First-principles data

thermal ALD of Ru on Ru(0001) from Ru(PhEt)(chd), then O2, then NH3, doses: 10 Pa for 2 s then 100 Pa for 10 s then 100 Pa for 10 s, with 5 s purges, PhEt: ethylbenzene, chd: 1,3-cyclohexadiene; a mean-field microkinetic model on optB88-vdW//rev-vdW-DF2 (worse than guessing on published processes) (remark: this model missed its lab check; the model has no sink for the precursor's carbon, so any that stays limits growth; self-limited growth); net areal density of Ru atoms added per cycle at 400 °C: 2.8 atoms/nm²